Computed values

At the PET-OMAD-S (machine-learned potential) level, GeMo$_3$Nb$_3$Sn (R3) shows a Hill shear modulus of 86.04 GPa, a Hill Young's modulus E$_H$ of 224.1 GPa, an elastic stiffness c11 of 299.8 GPa, an elastic stiffness c12 of 128.8 GPa, an elastic stiffness c13 of 138.2 GPa and an elastic stiffness c33 of 288.5 GPa.
According to HSE06, Ba$_2$O$_6$SnTi (P4/mmm) (+1.5% uniaxial strain along [001], other dimensions held) has a calculated VBM–CBM gap of 3.19 eV.
According to HSE06, AgPdSc$_2$ (Fm$\bar{3}$m) has an average DOS within approximately ±0.2 eV of the Fermi level of 0.538 states/eV per atom and a mean Fermi velocity ⟨v$_F$⟩ of 7.280 10⁵ m/s.
According to PBEsol, AuCsHgTe$_2$ (Cmme) has a hole effective mass (harmonic mean over directions) of 0.468 m_0, a Hill shear modulus of 4.30 GPa, a Hill Young's modulus E$_H$ of 11.87 GPa, a Hill-averaged Poisson ratio of 0.379 and a longitudinal sound velocity v$_l$ (polycrystalline) of 1.747 km s⁻¹.
According to optB88-vdW, SSn$_3$Te$_2$ (Cm) has a hole effective mass (harmonic mean over directions) of 0.122 m_0.
According to SevenNet-l3i5 (machine-learned potential), Ni5InP (P4/mmm) has a mean atomic volume of 12.5 Å³/atom.
At the r2SCAN level, Mn3FeB3C (Pm) (+0.8% biaxial strain in the (001) plane) shows a net magnetic moment μ of 1.06 μB per atom.
At the r²SCAN+rVV10 level, CaFeNiSi2 (C2) shows a formation enthalpy of -0.48 eV atom⁻¹.
At the PBEsol level, Na2AuCoO4 (Pm) shows a mean atomic volume of 14.0 Å³/atom.
According to PET-OMAD-S (machine-learned potential), YMoN2 (R-3m) (remark: without LO-TO splitting) has an ω$_{max}$(Γ) of 586 cm^-1.
According to PET-OMat-S (machine-learned potential), Ir$_2$Pb$_7$Sn (Cm) (+1.5% biaxial strain in the (001) plane, other dimensions held) has an E$_{strained}$ − E$_{unstrained}$ of 4.736 meV atom⁻¹ and a direction-averaged in-plane stress σ$_{ip}$ (positive for tension) of 1.766 GPa.
At the HSE06+D3(BJ) level, AlBiS (C2/m) shows a calculated VBM–CBM gap of 1.10 eV.
At the HSE06 level, RbTaP2O8 (C2/m) (+1.5% uniaxial strain along [001]) shows a calculated VBM–CBM gap of 5.05 eV.
According to r2SCAN, Ca$_3$O$_9$TaTi$_2$ (P$\bar{3}$m1) has a ρ of 5.003 g cm⁻³, an avg. NN distance r$_{NN}$ of 2.097 Å, a unit-cell parameter a of 5.522 Å, a cell length c of 6.799 Å and a mean distance d$_{avg}$ of the 12 nearest atoms from the Ca site of 2.768 Å.
At the optPBE-vdW level, CoRhBr6 (R-3) shows an average DOS within approximately ±0.2 eV of the Fermi level of 1.016 states/eV per atom, a spin polarization near the Fermi level of -24.17 % and a largest on-site spin moment of 2.323 μ_B.
At the PBEsol level, HfGeO4 (P21/c) shows a conduction-band effective mass of 0.42 m_0.